Calculated properties

1. H atom transfer from adsorbed AlH<sub>2</sub>I to the Al-terminated Ni<sub>2</sub>Al<sub>3</sub>(10-11) surface, leaving AlHI*: RPBE//rev-vdW-DF2 activation barrier from the adsorbed reactant 0.34 eV, energy of the transition state relative to the gas-phase reactant -1.59 eV
2. aqueous cleavage of the Si-C bond of SiF3-CH2SiH3 (a cluster model of SiC or SiCO) by water (helped by ethylenediamine), 3 further explicit waters, etchant at 1 mol/L, associative path: ωB97M-V/C-PCM//B3LYP-D4 (remark: this method missed its lab check) Gibbs energy barrier at 25 °C (largest rise from the reactants or any minimum reached first) 138.0 kJ/mol, log10 of the Eyring rate per bond in s⁻¹ (25 °C, 1 mol/L of etchant) -11.4
3. ordered In<sub>0.25</sub>Al<sub>0.75</sub>P (No. 215), Ge<sub>Al</sub> center, an ordered alloy: r2SCAN (remark: this charge state isn't settled) distance from the Ge atom to its nearest neighbour, P (charge 0) 2.45 Å, displacement of the Ge atom from the lattice site (charge 0) 0.01 Å
4. Mo (No. 229), Ru–Ru solute pair (both atoms on Mo lattice sites), 108-site supercell, 4.44 Å apart, on lattice sites 4.46 Å apart, sharing 2 host neighbours: r2SCAN (remark: this method missed its lab check on indium's pairs in Cu and Ag) binding energy (positive if they attract) -0.029 eV
5. p(2×2)-O on Ru(0001) at a quarter monolayer in hcp hollows, band of the symmetric Ru-C stretch of CH bonded to two C and Ru (one mode per cell) at the reacting site after the step RuCp2 → C10H9Ru* + H* (RuCp2 dissociates at a C-H bond of a ring), 1.0 nm² cell: rev-vdW-DF2 (remark: the product may have lower forms) mean length of the stretching bonds 2.193 Å
6. aqueous conversion of [Pb(C2H3O2)2(H2O)] (square pyramidal, singlet, ligand bound by 4 carboxyl O) to [Pb(C2H3O2)2(H2O)2] (square pyramidal, singlet, ligand bound by 3 carboxyl O), balanced by liquid water; ligand, in any protonation state: acetate: ωB97M-V/SMD//B3LYP-D4 with 12 explicit outer waters and a learned potential's vibrations (remark: not checked against measurements; unsure by about 10 kJ/mol) standard Gibbs energy change at 25 °C 2.0 kJ/mol
7. WSSe bilayer sliding from AbA BcB to AbA CaC stacking, lower layer Se-W-S and upper layer S-W-Se from the bottom, under a vertical pressure of 1 GPa, sites lettered from the bottom, anions in capitals: r2SCAN+rVV10 (remark: this method missed its lab check) width of a shear domain wall (Frenkel-Kontorova model) 3.68 nm
8. the reaction Al(CH3)2* + ZrCl4* → Al(CH3)2Cl* + ZrCl3* on Al-terminated D023-ZrAl3(110): rev-vdW-DF2 (remark: this method puts whole depositions too far uphill) reaction energy (each species adsorbed separately) 0.45 eV
9. a-InZnO (In:Zn = 1:5), mean spectrum of 8 random O atoms, defect-free, quenched sample 2, 1 eV broadening, energy scale calibrated to ZnO's measured peak: LAK with a full core hole on r2SCAN geometries (remark: not checked against measurements; a learned potential made the glass) peak cross-section of the O K-edge absorption (1st of 2 peaks) 0.92 Mb, peak cross-section of the O K-edge absorption (2nd of 2 peaks) 0.84 Mb
10. Ge on Ga's site near the interface of amorphous HfO2 on amorphous InGa3Zn2O8, 0.6 Å into the amorphous InGa3Zn2O8 from interface 2, at a site bonded to 4 O, Fermi level at the VBM of amorphous InGa3Zn2O8, against Ge and α-Ga: r2SCAN (remark: one site in one model; includes a wider rearrangement of the stack; not converged with the cell's size; not checked against measurements) formation energy (charge +1) -0.77 eV
11. C (No. 227), (Vac<sub>C</sub>–Vac<sub>C</sub>) defect complex, net spin 1 μB at charge +1 and 2 μB at charge 0: HSE06 (remark: the spin is unsure; such barriers missed their lab check, and real ones can be far lower) Marcus capture barrier (hole capture at charge 0) 1.81 eV
12. AlI<sub>3</sub>* → AlI<sub>2</sub>* + I* on Cl-precovered Al/Ni-terminated NiAl(110) (7.5 Cl/nm²), 0.94 nm² cell: harmonic transition-state theory on rev-vdW-DF2 (remark: this method missed its lab check on clean surfaces' barriers; the saddle has no imaginary mode on a rigid slab; any barrier to entering the layer is left out; may be too fast, as any rise to the separated fragments isn't counted) log10 of the reaction probability per collision from the gas (300 °C, if the layer doesn't block it) 0.0